DFT results

PBEsol gives Co3Ni2 [P4/mmm] (+0.75% biaxial strain in the (110) plane) an out-of-plane strain ε_⊥ for the (110) orientation of -0.895 %.